Computed values

Task: estimate the LDA result for VZrS$_{2}$Se$_{2}$ [P3m1].
Answer: magnetization M 0.17 μB/atom

Task: estimate the r²SCAN result for RbCoAlF$_{6}$ [Imma].
Answer: magnetization M 0.00 μB/atom

Q: What does GGA-PBEsol give for antiperovskite Cr$_{3}$PtN ((111)-plane biaxial strain: +1.2%)?
A: The magnetization M is 0.24 μB/atom.

Task: estimate the r²SCAN result for LiCuMnF$_{4}$ [Imma].
Answer: magnetization M 0.71 μB/atom